First-principles data

a-SiCN:H with 39 at.% H (modeled as Si₃₆N₂₂C₂₈H₅₄), reaction Si-C + HF → Si-F + H-C of one molecule with one Si-C bond, at one 1.92 Å bond picked for a low transition state, with the attacked Si bonded to 2 N and 2 C, and the leaving C to 1 H and 3 Si at angles of 93°, 102° and 146° to the bond, at the transition state | r2SCAN+rVV10 (remark: the glass is a bond-switching model) | imaginary normal-mode frequency with the remainder of the glass matrix immobilized 593 cm^-1 | distance between the attacked Si and the leaving C 2.11 Å | interatomic distance from the attacked Si center to the F of the reacting molecule 2.24 Å | internuclear distance r from the transferred H to the F of the attacking molecule 1.19 Å | C(leaving)–H(transferred) distance 1.33 Å